formula, case, method, remark, "In 3d5/2 core-level binding energy (CLBE, Fermi-level reference, aligned to one measured peak) [eV]"
bare W(110), "In atom (in C2H6In; bonded to 2 C, and to 4 W of the surface) of the adsorbed product of the step InMe3 → InMe2* + Me*, coverage 0.88 per nm²", r2SCAN ΔSCF on r2SCAN+rVV10 geometries, "its lab check passed, but had no case like this; its calibration, in a metal, may not carry over; the product may have lower forms", 443.42